DFT results

| formula | space group | method | net magnetization [μB/atom] |
|---|---|---|---|
| As1 Hg4 I1 Se1 | R3m | r2SCAN+rVV10 | 0.0 |